First-principles data

Compound	Space group	System	Method	Remark	Result	experimental value
trigonal Mg6TeSe5	P31m	-	DFT-PBEsol	-	calculated density 3.397 g/cm3; mean nearest-neighbour distance 2.585 Å; unit cell dimension a 7.405 Å; cell length c 6.879 Å; average distance from Te to its 4 nearest neighbors 2.770 Å; average distance from Se to its 4 nearest neighbors 2.576 Å	-
tetragonal Pb3SSe2	I4/mmm	As_Se defect, 1 out of 10	DFT-r2SCAN	-	substitution energy 1.8 eV	-
tetragonal BaSr2Sc2S6	I4mm	-	PET-MAD-S 1.6 (machine-learned potential)	-	E_form -2.3 eV/atom	-
orthorhombic manganese phosphide (MnP)	Pnma	(100) surface plane, thickness t = 5.1 Å	CHGNet 0.3.0 (machine-learned potential)	-	specific surface energy 1.4 J/m²	-
rock-salt HfC	Fm-3m	(001) surface, 4.7 Å film	DFT (LDA)	-	WF 3.5 eV	HfC (Fm-3m): work function 3.4 eV
trigonal lanthanum lutetium oxide (LaLuO3)	P3m1	-	DFT-PBEsol	doubtful: it includes the strain energy of another functional's geometry	E_form -3.6 eV/atom	-
trigonal ZrSnS3Se	P3m1	-	HSE06@PBE	-	calculated largest gap near EF 1.549 eV; calculated electronic gap between occupied and empty levels 1.549 eV	-
rhombohedral sodium yttrium fluoride (NaYF4)	R-3m	Ti_Y defect, 1 out of 4	DFT-PBE	-	total magnetic moment per cell 1 Bohr magnetons; highest spin magnetic moment among all atomic sites 0.712 Bohr magnetons	-
Hf2CH	R-3m	O substituting for C, 1 in 7	DFT-PBEsol	-	unit cell dimension a 3.245 Å; cell length c 15.54 Å; mean dopant–neighbour distance over the 6 closest atoms 2.241 Å; volumetric strain based on volume per atom -1.029 %	-
tetragonal Pt4CuAl10	I4/mmm	V_Pt⁰ defect (site 1 of 2), 30-atom supercell, referenced to the pure elements	PET-MAD-S 1.6 (machine-learned potential)	-	defect formation enthalpy ΔHf 3.9 eV	-
trigonal SnSi3CGe3	P3m1	-	DFT-PBEsol	-	unit cell dimension a 3.805 Å; cell length c 12.63 Å	-
monoclinic Sn2S3Se	P2_1/m	two-dimensional crystal, layer count 1	DFT (LDA)	-	EA 5.3 eV	-
monoclinic In2GaAl2P5	Cm	Al_i⁰ defect, simulation box of 30 atoms	WC	doubtful	total magnetic moment per cell 0.002 Bohr magnetons; highest spin magnetic moment among all atomic sites 0.000 Bohr magnetons	-
rhombohedral InCu3O2	R-3m	(0001) surface plane, thickness t = 9.7 Å	PBEsol+D3(BJ)	doubtful: it includes the strain energy of another functional's geometry	specific surface energy 0.5 J/m²	-
YIn3	-	thin (111)-oriented layer, approximately 11 Å thick, with Pd on the outermost In sites	DFT-PBE	-	calculated band-gap energy 0.0 eV	-
trigonal AgCuAl3	P3m1	(11-20) surface plane, thickness t = 4.2 Å	EAM (force field)	-	specific surface energy 1.0 J/m²	-